First-principles data

| compound | case | theory | shortest K–Se bond length, q = -1 [Å] | K off-site displacement, q = -1 [Å] |
|---|---|---|---|---|
| rocksalt PbSe | point defect K_Pb | DFT-HSE06 | 3.18 | 0.00 |